| crystal | symmetry | case | method | result |
|---|---|---|---|---|
| SnPTe3 | P21/m | on the lattice of SnAsTe3 | r2SCAN | near-Fermi-level density of states (DOS, window half-width ≈ 0.2 eV) 0.429 states/eV per atom |
| Ge3S2Te4 | #156 | +0.5% biaxial strain parallel to (0001) | HSE06 | near-Fermi-level density of states (DOS, window half-width ≈ 0.2 eV) 0.475 states/eV per atom |
| Ga2B4AsSb5 | #25 | - | MACE-MPA-0 (machine-learned potential) | Debye temperature ΘD from the average sound velocity 308.4 K |
| YCoF5 | C2/c | - | PET-OMat-S (machine-learned potential) | lowest q = 0 optical phonon frequency ν_opt (minus sign if imaginary) 44.76 cm-1 |